Calculated properties

r²SCAN+U shifted to the HSE06 gap predicts that perovskite thallium manganese fluoride has a refractive index at long wavelengths of 1.77, an electronic permittivity of 3.13, a refractive index at 589 nm of 1.80, a Abbe number of 36, an onset of direct absorption at 1 per μm of 4.90 eV and a calculated onset above band gap of 0.51 eV.

r²SCAN+rVV10 predicts that Rb₃NaTl₂Cl₆ (C2/m) has an electrons per atom (filled shells, Rb 4p) of 6.0, a band centre from the valence band top (filled shells, Rb 4p) of -9.26 eV, an electrons per atom (filled shells, Tl 6s) of 1.9, a band centre from the valence band top (filled shells, Tl 6s) of -2.94 eV, an electrons per atom (filled shells, Tl 6p) of 0.8 and an electrons per atom (filled shells, Cl 3p) of 5.7.

r²SCAN+rVV10 gives Ba2TeSe3 (Immm) a formation energy of -1.58 eV per atom.

r2SCAN meta-GGA predicts that CaIr₄In₂Ge₄ (I4̄2m) has an electron density of states mass of 2.8 m_e, an effective density of conduction states at 300 K of 1.2e+20 per cm³, a distance to the next conduction band of 0.00 eV, a hole mass of 0.32 m_e, a hole density of states mass of 0.52 m_e and an effective density of valence states at 300 K of 9.5e+18 per cm³.

r²SCAN+rVV10 gives tetragonal CsAuCl₃ perovskite a bulk over shear modulus of 2.15, a longitudinal sound speed of 2.57 km/s, a transverse sound speed of 1.38 km/s, a mean sound speed of 1.54 km/s, a Debye temperature of 149 K and a minimum lattice thermal conductivity of 0.31 W/(m K).

r²SCAN+U shifted to the HSE06 gap gives Sr₂FeTeO₆ (P1̄) a refractive index at long wavelengths of 1.97, an electronic permittivity of 3.89, a refractive index at 589 nm of 2.02, a birefringence at long wavelengths of 0.016, a birefringence at 589 nm of 0.016 and an onset of direct absorption at 1 per μm of 3.34 eV.

r2SCAN meta-GGA predicts that HfTi4Mn5 (P4/mmm) has a wavelength (dip in reflectance) of 530 nm and a reflectance (dip in reflectance) of 41 %.

r2SCAN meta-GGA gives the 119Sn Mössbauer parameters of La₁₀Sn₄O₃ (I4/mmm) a mean isomer shift against CaSnO3 or SnO2 of 1.79 mm/s.

r2SCAN meta-GGA predicts that HfMn2Ni9 (P4/mmm) has a sizes of spin moments (with spin-orbit coupling, Mn) of 3.62 μB and a net spin moment (with spin-orbit coupling) of 11.40 μB per formula unit.

r²SCAN+rVV10 predicts that InIrF₆ (C2/m) has a field gradient Vzz (In) of 10.4 ×10²¹ V/m², a field gradient's asymmetry (In) of 0.76, a quadrupole coupling size (In) of 195 MHz and a highest NQR line (In) of 30.9 MHz.

r2SCAN meta-GGA gives KLi3TiO4 (P-1) a mean electron effective mass of 29.00 electron masses.

r²SCAN+U predicts that PuNb₂O₈ (C2/m) has an electrons per atom (filled shells, Pu 6d) of 1.5, a band centre from the valence band top (filled shells, Pu 6d) of -3.77 eV, an electrons per atom (filled shells, Pu 5f) of 4.8, a band centre from the valence band top (filled shells, Pu 5f) of -1.83 eV, an electrons per atom (filled shells, Nb 4d) of 2.5 and a band centre from the valence band top (filled shells, Nb 4d) of -3.60 eV.